DFT results

Na2CaNbF8 [I-4m2] / r2SCAN / net magnetization: 0.079 T
Mn4SnSe8 [R-3m] / r2SCAN / net magnetization: 0.52 T / spin polarization at the Fermi level: 96 %
AgMnHF6 [P1] / r2SCAN+U / net magnetization: 0.31 T
Li2LaNpF8 [I-4] / r2SCAN+U / net magnetization: 0.29 T
LiCe2ScS5 [Cmc2_1] / r2SCAN / net magnetization: 0.12 T
Na3Ce2TiSe6 [C2/m] / r2SCAN+rVV10 / net magnetization: 0.11 T
Rb2VI2Cl4 [I4/mmm] / r2SCAN+U+rVV10 / net magnetization: 0.042 T
TlWH2Cl8 [P-1] / r2SCAN+U+rVV10 / net magnetization: 0.042 T
CrNi14As [P4/mmm] / r2SCAN / net magnetization: 0.32 T / spin polarization at the Fermi level: -77 %
AmBr3 [Cmcm] / r2SCAN+rVV10 / net magnetization: 0.59 T / spin polarization at the Fermi level: 100 %
VRhPt4 [Cmc2_1] / r2SCAN / net magnetization: 0.007 T / spin polarization at the Fermi level: 6 %
EuNi5In [R-3m] / r2SCAN / net magnetization: 0.61 T / spin polarization at the Fermi level: 50 %